compound  symmetry  system  method  result
MnB4  Immm  -2.4% biaxial strain in the (100) plane  GGA-PBEsol  DOS near EF (about ±0.2 eV) 0.156 states/eV per atom; spin polarisation of the electronic states near the Fermi level -24.52 %; maximum atom-resolved spin moment 0.504 Bohr magnetons; energy difference ΔE with respect to the unstrained lattice 21.23 meV atom⁻¹; mean biaxial stress (tension positive) -20.35 GPa
Pd₃IrTe₆  Cm  -  GGA-PBEsol  DOS near EF (about ±0.2 eV) 0.429 states/eV per atom
Co4Al3Si  R3  +1.8% shear strain between [1-100] and [0001]  r²SCAN+rVV10  DOS near EF (about ±0.2 eV) 0.750 states/eV per atom; energy difference ΔE with respect to the unstrained lattice 1.259 meV atom⁻¹; σ_shear 1.954 GPa
Pd3S  Cmcm  +3% uniaxial strain along [100]  v2-sregTM  DOS near EF (about ±0.2 eV) 0.415 states/eV per atom